Calculated properties

## a free-standing (101) film of 8 cation layers cut from polar orthorhombic (Pca21) Hf0.5Zr0.5O2, polar axis c, Hf and Zr in alternate planes, at -1.5% biaxial strain, with 1 × (OH⁻ added on the positive face and H⁺ added on the negative face) per 36 Å² cell
one-shot HSE06 on r2SCAN+rVV10 orbitals and geometries results
remark: not checked against measurements
surface energy per unit area (mean of both faces, relative to the equally strained crystal and free H2O at 0 K): 1.1 J m⁻²
energy relative to the bulk monoclinic (P21/c) phase without strain and free H2O at 0 K: 403.6 meV per cation
energy of the equally strained parent crystal relative to the unstrained bulk monoclinic (P21/c) phase: 84.8 meV per cation

## clean TiO<sub>2</sub>(110) (rutile), etch step Br2(g) → Br (on 1 O) + Br (on 1 Ti) (Br2 breaking its Br-Br bond), 1.15 nm² cell
RPBE//r2SCAN+rVV10 results
remark: not checked against measurements; sensitive to the slab's thickness
energy of adsorption before the reaction step (negative if bound): 0.26 eV
product energy with respect to the separated reactants: 0.64 eV

## H atom elimination from NbH<sub>3</sub> upon gas-phase electron capture to leave the NbH<sub>2</sub>⁻ anion
ωB97M-V//ωB97X-D3(BJ) results
remark: not checked against measurements; a structure keeps a stray imaginary mode
thermochemical threshold at 0 K: 1.84 eV

## alpha-quartz SiO2 (P3221), Nb on Si's site, in its lowest form at each charge
DD-r2SCAN results
remark: not checked against measurements
relaxation volume of the defect with charge 0: 16.3 Å3

## otherwise H-passivated (110) surface of Ge, band of the symmetric P-H stretch of PH2 bonded to Ge (one mode per cell) at the reacting site after the step PH3(g) → PH2* + H* (at two bonded surface atoms (bare Ge and bare Ge)), 1.4 nm² cell
rev-vdW-DF2 results
remark: the product may have lower forms
band position (harmonic approximation): 2284 1/cm

## substitutional N on an O site with added H near the amorphous HfO<sub>2</sub>/amorphous InGaZn<sub>4</sub>O<sub>7</sub> interface, 0.5 Å into the amorphous InGaZn4O7 from interface 1
DFT-HSE06 results
remark: one site in one model; the passivant doesn't stay bonded at the defect; its depth differs with its charge
total spin moment in charge state +3: 1 Bohr magnetons
largest Hirshfeld atomic magnetic moment, on N, in charge state +3: 0.66 Bohr magnetons

## β-Si<sub>3</sub>N<sub>4</sub>, point defect P<sub>Si</sub>, net spin 1 μB at charge 0 and 0 μB at charge -1, in a metastable form at charge 0
DD-r2SCAN results
remark: one charge is never the lowest (negative U); it has rearranged away from the named sites; one vibration describes it poorly; such barriers missed their lab check, and real ones can be far lower
hole capture barrier from Marcus theory (initial charge state -1): 0.16 eV

## bare C54-TiSi2(001), reaction HfCl4 → HfCl3* + Cl* at a full inhibitor layer of (dimethylamino)trimethylsilane (bound by SiMe3(NMe2) → SiC3H9* + C2H6N*; 1.3 per nm²), 1.57 nm² cell
r2SCAN+rVV10 results
remark: not checked against measurements; the inhibitors move aside, over an unknown barrier; the slab has a lower form; the top may be a constrained point on the way into the layer
transition-state energy relative to the separated reactants: -0.45 eV
ΔE<sub>TS</sub>, inhibited minus uninhibited surface, each at its best site: 2.95 eV

## isolated neutral Co–Mo atom pair, lowest electronic state found, relative to the separate atoms
scalar-relativistic ωB97M-V results
remark: not checked against measurements
pair potential V(r) at r = 0.6 Å: 995.8 eV
pair potential V(r) at r = 0.7 Å: 534.0 eV
pair potential V(r) at r = 0.8 Å: 296.8 eV
pair potential V(r) at r = 0.9 Å: 171.4 eV
pair potential V(r) at r = 1 Å: 101.2 eV
pair potential V(r) at r = 1.1 Å: 59.87 eV

## the reaction Ni(tmeda)Cl2(g) + 5/2 SiH4(g) → NiSi2(s) + tmeda(g) + 1/2 SiCl4(g) + 5 H2(g), tmeda: tetramethylethylenediamine
ωB97M-V with measured sublimation enthalpies and rev-vdW-DF2's formation energy of the solid results
remark: this method missed its lab check
ΔH_298K for the reaction: -1.80 eV

## gas-phase dissociation ZrCl4(OMe2)⁺ → ZrCl3(OMe2) + Cl⁺
ωB97M-V//ωB97X-D3(BJ) results
remark: not checked against measurements
ΔE<sub>diss</sub>(0 K): 7.85 eV

## hexagonal aluminum nitride (AlN) (P6<sub>3</sub>mc), glide on (0001) with slip vector 1/3[2-1-10], in the shuffle set
DFT-r2SCAN results
remark: not checked against measurements
unstable stacking energy, atoms relaxed only perpendicular to the fault plane: 2866 mJ/m²
fraction of the full slip at which the generalized stacking fault energy peaks, relaxed only along the normal: 0.5
maximum restoring stress, relaxation along the plane normal only: 29.73 GPa

## reaction Ni(PF3)4(g) + SiCl4(g) + 2 H2(g) → NiSi(s) + 4 PF3(g) + 4 HCl(g)
optB88-vdW//rev-vdW-DF2 results
remark: this method missed its lab check, putting depositions too far uphill
ΔE<sub>elec</sub> of reaction: 4.12 eV
reaction free energy at 200 °C with each gas at 1 bar: 0.82 eV
reaction free energy at 300 °C with each gas at 1 bar: 0.19 eV
reaction free energy at 400 °C with each gas at 1 bar: -0.43 eV

## CsCu4S3 (P4/mmm), r2SCAN structure
PBEsol + Boltzmann transport with a constant mean free path results
remark: not checked against measurements
transverse orbital magnetoresistance Δρ/ρ at Bλ = 100 T nm (averaged over three axes): 1.4 %
transverse orbital magnetoresistance Δρ/ρ at Bλ = 1000 T nm (averaged over three axes): 46 %
longitudinal orbital MR (three-axis average, field × mean free path = 100 T nm): 0.41 %
longitudinal orbital MR (three-axis average, field × mean free path = 1000 T nm): 6.6 %

## cubic ordered Mg<sub>0.5</sub>Zn<sub>0.5</sub>Ag (Fm-3m)
r2SCAN + Boltzmann transport results
remark: this method missed its lab check
electron-phonon resistivity ρ<sub>e</sub>-ph at T = 295 K: 4.71 micro-ohm cm
electron-phonon resistivity ρ<sub>e</sub>-ph at T = 373 K: 6.01 micro-ohm cm
electron-phonon resistivity ρ<sub>e</sub>-ph at T = 673 K: 11.0 micro-ohm cm

## monoclinic ZrO2 (P21/c), C on O's site next to Mg on Zr's site, charge +4, at a 3-fold site of O, C1 symmetry, local vibrational mode: the highest of 3
PBEsol at r2SCAN's lattice results
remark: its lab check passed, but had no case like this
harmonic wavenumber ν̃: 1591 1/cm